Simulation summary

[r2SCAN+rVV10] Cu2InNi (I-4m2): ρλ perpendicular to the c-axis = 7.761 10⁻¹⁶ Ω m², (ρλ)_c = 6.906 10⁻¹⁶ Ω m²
[r2SCAN] Ge2NiRu (P4/mmm): ρλ perpendicular to the c-axis = 10.09 10⁻¹⁶ Ω m², (ρλ)_c = 14.04 10⁻¹⁶ Ω m²
[PBEsol] Ca2SrZn3 (P4/mmm): ρλ perpendicular to the c-axis = 11.64 10⁻¹⁶ Ω m², (ρλ)_c = 16.68 10⁻¹⁶ Ω m², ν_H = 0.228, polycrystalline longitudinal elastic wave velocity v_l = 3.969 km s⁻¹, shear sound speed (polycrystalline) = 2.355 km s⁻¹, Θ_D (elastic) = 265.6 K
[SG4] TaAuCu (P-6m2): ρλ perpendicular to the c-axis = 28.64 10⁻¹⁶ Ω m², (ρλ)_c = 7.327 10⁻¹⁶ Ω m²
[r2SCAN] LaPPt (P-6m2): ρλ perpendicular to the c-axis = 33.91 10⁻¹⁶ Ω m², (ρλ)_c = 29.48 10⁻¹⁶ Ω m²
[PBEsol+D3(BJ)] bct indium, +2% strain along [001], no Poisson relaxation: ρλ perpendicular to the c-axis = 7.363 10⁻¹⁶ Ω m², (ρλ)_c = 6.698 10⁻¹⁶ Ω m²
[PBEsol] CdNZr2 (R-3m), at the lattice parameters of MgZr2N: ρλ perpendicular to the c-axis = 11.62 10⁻¹⁶ Ω m², (ρλ)_c = 16.06 10⁻¹⁶ Ω m²
[r2SCAN] PdB3 (P-6m2): ρλ perpendicular to the c-axis = 11.85 10⁻¹⁶ Ω m², (ρλ)_c = 5.914 10⁻¹⁶ Ω m²